Computed values

| Crystal | Space group | Functional | Result |
|---|---|---|---|
| AlAu₃Ca₄ | Pmm2 | r²SCAN | N(E_F) with SOC 0.62 per eV per atom |
| Bi₃Sc₄ | I-43d | r2SCAN+rVV10 | electronic density of states at the Fermi level N(E_F) 0.33 per eV per atom |